First-principles data

Formula & Space group & System & Theory & Remark & Result \\
\hline
BiCo$_{2}$SbZr$_{2}$ & P$\bar{4}$m2 & 1/1 SL & PBEsol+U & doubtful & direction-averaged hole mass m$_{h}$ (harmonic mean) 0.481 m₀ \\
ordered Ca$_{2}$Si$_{0.5}$Ge$_{0.5}$ & R$\bar{3}$m & - & r2SCAN & doubtful & direction-averaged hole mass m$_{h}$ (harmonic mean) 0.671 m₀ \\
GeLi$_{2}$MoN$_{4}$ & I$\bar{4}$ & - & PBEsol & doubtful & direction-averaged hole mass m$_{h}$ (harmonic mean) 1.283 m₀ \\
SrCd3In6O12Te & R3m & - & r2SCAN & doubtful & direction-averaged hole mass m$_{h}$ (harmonic mean) 5.862 m₀ \\
Cl$_{4}$HgNa$_{2}$ & Cmmm & - & BEEF-vdW & doubtful & direction-averaged hole mass m$_{h}$ (harmonic mean) 2.199 m₀ \\
Cd$_{5}$SSe$_{3}$Te & Imm2 & - & PBEsol & - & direction-averaged hole mass m$_{h}$ (harmonic mean) 0.146 m₀; polycrystalline shear modulus in the Voigt-Reuss-Hill approximation 15.30 GPa; E$_{VRH}$ 41.74 GPa; isotropic Poisson ratio (VRH) 0.364; longitudinal wave velocity of the polycrystalline aggregate 3.581 km s⁻¹ \\
BaCCsFO$_{3}$ & P$\bar{6}$m2 & - & vdW-DF-cx & doubtful & direction-averaged hole mass m$_{h}$ (harmonic mean) 3.711 m₀ \\
Ca2CdTe3 & P-3m1 & - & r2SCAN & - & direction-averaged hole mass m$_{h}$ (harmonic mean) 0.442 m₀ \\
GeN$_{2}$Zn & I$\bar{4}$2d & - & PBEsol & - & direction-averaged hole mass m$_{h}$ (harmonic mean) 0.406 m₀; polycrystalline shear modulus in the Voigt-Reuss-Hill approximation 97.70 GPa; E$_{VRH}$ 248.8 GPa; elastic stiffness constant C$_{11}$ 260.5 GPa; elastic stiffness constant C$_{12}$ 138.7 GPa \\
Ag2CuGaF6 & C2/m & - & PBEsol & - & direction-averaged hole mass m$_{h}$ (harmonic mean) 2.759 m₀; polycrystalline shear modulus in the Voigt-Reuss-Hill approximation 17.77 GPa; E$_{VRH}$ 48.16 GPa; isotropic Poisson ratio (VRH) 0.355; longitudinal wave velocity of the polycrystalline aggregate 3.726 km s⁻¹; polycrystalline shear wave velocity 1.766 km s⁻¹ \\
Cu$_{2}$Lu$_{2}$S$_{3}$Se$_{3}$Sr$_{2}$ & Cm & - & r²SCAN+SOC & - & direction-averaged hole mass m$_{h}$ (harmonic mean) 0.569 m₀; ΔE$_{mix}$ vs. Cmcm SrLuCuSe$_{3}$ and Cmcm SrLuCuS$_{3}$ 3.656 meV atom⁻¹ \\
ScYTa2O8 & P2 & - & r2SCAN & doubtful & direction-averaged hole mass m$_{h}$ (harmonic mean) 2.730 m₀ \\
NiO$_{6}$SSr & P312 & - & HLE16 & - & direction-averaged hole mass m$_{h}$ (harmonic mean) 3.624 m₀ \\
ordered PtSe$_{0.75}$S$_{0.25}$ & I$\bar{4}$2m & - & r²SCAN+rVV10 & doubtful & direction-averaged hole mass m$_{h}$ (harmonic mean) 0.629 m₀ \\
F$_{2}$H$_{4}$KNa$_{5}$ & Cmmm & - & r²SCAN+D4 & - & direction-averaged hole mass m$_{h}$ (harmonic mean) 1.490 m₀; Γ-point frequency of the computational cell's topmost phonon branch 984.9 cm-1; ΔE$_{mix}$ vs. I4/mmm K$_{3}$H$_{2}$F and I4/mmm Na$_{3}$H$_{2}$F 33.16 meV atom⁻¹ \\
O$_{3}$SiZn & R3c & - & r2SCAN & - & direction-averaged hole mass m$_{h}$ (harmonic mean) 1.984 m₀ \\
ScTeH & P-6m2 & - & LDA & - & direction-averaged hole mass m$_{h}$ (harmonic mean) 0.071 m₀; polycrystalline shear modulus in the Voigt-Reuss-Hill approximation 71.36 GPa; E$_{VRH}$ 169.6 GPa; elastic stiffness constant C$_{11}$ 172.5 GPa; elastic stiffness constant C$_{12}$ 43.60 GPa \\
Cd$_{2}$Mg$_{2}$S$_{3}$Se$_{3}$Zn$_{2}$ & P1 & - & LDA & - & direction-averaged hole mass m$_{h}$ (harmonic mean) 0.348 m₀; ΔE$_{mix}$ vs. Cm MgCdZnSe$_{3}$ and Cm MgCdZnS$_{3}$ 1.794 meV atom⁻¹ \\
Sn3Te2I2 & C2/m & - & r2SCAN & - & direction-averaged hole mass m$_{h}$ (harmonic mean) 0.150 m₀ \\
Br$_{3}$ClFr$_{6}$H$_{2}$ & Cm & - & HSE06 & doubtful & direction-averaged hole mass m$_{h}$ (harmonic mean) 7.094 m₀ \\
MgNa$_{2}$SSe$_{3}$Sn & Cm & - & r2SCAN & doubtful & direction-averaged hole mass m$_{h}$ (harmonic mean) 1.150 m₀ \\
O$_{11}$P$_{4}$Pd$_{2}$S & P2 & - & PBEsol & - & direction-averaged hole mass m$_{h}$ (harmonic mean) 5.816 m₀; polycrystalline shear modulus in the Voigt-Reuss-Hill approximation 18.45 GPa; E$_{VRH}$ 46.35 GPa; Γ-point frequency of the computational cell's topmost phonon branch 1166 cm-1; isotropic Poisson ratio (VRH) 0.256; longitudinal wave velocity of the polycrystalline aggregate 4.044 km s⁻¹ \\
OSSb$_{2}$Te & C2/m & - & BEEF-vdW & - & direction-averaged hole mass m$_{h}$ (harmonic mean) 0.450 m₀ \\
CdLi$_{2}$O$_{4}$Ti & I$\bar{4}$ & - & PBEsol & - & direction-averaged hole mass m$_{h}$ (harmonic mean) 2.577 m₀; polycrystalline shear modulus in the Voigt-Reuss-Hill approximation 29.17 GPa; E$_{VRH}$ 77.44 GPa; elastic stiffness constant C$_{11}$ 92.19 GPa; elastic stiffness constant C$_{12}$ 61.16 GPa; elastic stiffness constant C$_{13}$ 64.88 GPa \\
BeHg$_{3}$S$_{4}$ & I$\bar{4}$2m & - & mBJ & - & direction-averaged hole mass m$_{h}$ (harmonic mean) 0.409 m₀ \\
O$_{4}$SeTe & Pmc2$_{1}$ & - & rVV10 & - & direction-averaged hole mass m$_{h}$ (harmonic mean) 3.443 m₀; Γ-point frequency of the computational cell's topmost phonon branch 811.2 cm-1 \\
Ba$_{3}$La$_{4}$O$_{9}$ & R32 & - & PBEsol & - & direction-averaged hole mass m$_{h}$ (harmonic mean) 2.262 m₀; polycrystalline shear modulus in the Voigt-Reuss-Hill approximation 31.51 GPa; E$_{VRH}$ 85.25 GPa; elastic stiffness constant C$_{11}$ 150.2 GPa; elastic stiffness constant C$_{12}$ 85.98 GPa \\
N$_{3}$WY & Pm & - & WC & - & direction-averaged hole mass m$_{h}$ (harmonic mean) 0.458 m₀ \\
Cu$_{2}$NS$_{8}$Sb & C2 & - & rVV10 & - & direction-averaged hole mass m$_{h}$ (harmonic mean) 1.503 m₀; polycrystalline shear modulus in the Voigt-Reuss-Hill approximation 7.55 GPa; E$_{VRH}$ 20.29 GPa; isotropic Poisson ratio (VRH) 0.344 \\
GaLiMgO$_{3}$ & Imm2 & - & PBEsol & doubtful & direction-averaged hole mass m$_{h}$ (harmonic mean) 1.556 m₀ \\
AsBa$_{2}$I & R3m & - & TASK & doubtful & direction-averaged hole mass m$_{h}$ (harmonic mean) 2.427 m₀ \\
MgO$_{4}$S$_{4}$Zn$_{7}$ & Cm & - & mTASK & - & direction-averaged hole mass m$_{h}$ (harmonic mean) 0.664 m₀ \\